Simulation summary

MoVPtSe6, atomically thin sheet by DFT-PBEsol → lattice constant a 3.239 Å, lattice constant b 18.32 Å, height between the outermost atoms 3.657 Å
ordered W0.5Mo0.5S1.75Te0.25 (Pm, No. 6), Mo-site Fe (next to 5 S and 1 Te), 1 in 4 by HSE06+D3(BJ) (remark: doubtful: the cell isn't fully relaxed) → calculated gap between filled and empty levels 0.000 eV, net spin moment of the cell 2.5 μB, largest spin moment on one atom 3.246 μB
ordered PdGeSe0.75S0.25 (P1, No. 1) by DFT (LDA) (remark: doubtful: it includes the strain energy of another functional's geometry) → energy of mixing from PdGeS and PdGeSe in the Pca21 structure 8.887 meV/atom
LaRh2B2N (I4/mmm), (100) surface, 3.9 Å film by hybrid DFT (HSE06) → calculated smallest direct gap 0.430 eV
ordered Cd0.8Hg0.2Se0.2Te0.8 (Cm, No. 8), (010) slab, 6.8 Å film by DFT (r2SCAN) → surface energy 0.28 J/m²
MoTa2Ge2Si4 (C2, No. 5), (001) slab, 13.2 Å film by MACE-MPA-0 (machine-learned potential) → surface energy 1.53 J/m²
Pb4CaS5 (I4/m, No. 87), Pb-site Sb, 1 in 12 by hybrid DFT (HSE06) → substitution energy 1.91 eV
BiSnCu (F-43m, No. 216), Sn-site Al, 1 in 8 by hybrid DFT (HSE06) → calculated gap between filled and empty levels 0.000 eV
UWC2 (Pnma), (010) surface, 8.0 Å film by PET-OMat-S (machine-learned potential) → surface energy 2.51 J/m²
Ga2AgPtSr (P4/nmm, No. 129) by DFT-PBEsol → volume 20.3 Å³ per atom
Al16Co7Ti6 (Fm-3m, No. 225), Co-site Zn (site 1 of 2), 1 in 7 by AM05 → density of states within about 0.4 eV of the Fermi level 0.565 states/eV per atom
Ru3Nb2Ti (P-3m1, No. 164), (11-20) slab, 4.4 Å film by hybrid DFT (HSE06) → work function 4.41 eV